Calculated properties

formula, space group, system, method, remark, result
vanadium trialuminide, I4/mmm, "(101) surface plane, outer planes as cut: V/Al/Al/Al at depths of 0.0/0.9/1.7/2.6 Å, axes: 3.8 × 3.8 × 8.3 Å", optB88-vdW//rev-vdW-DF2, not checked against measurements, surface energy σ (at mid-range chemical potentials) 2.81 J/m²
a free-standing (100) film of 6 cation layers cut from brookite (Pbca) TiO2, -, "indexed on a 9.2 × 5.4 × 5.1 Å cell, bare", PBEsol on r2SCAN+rVV10 geometries, not checked against measurements, surface energy σ (mean of both faces) 1.01 J/m²; abs(E_vac(top face) − E_vac(bottom face)) 0.00 eV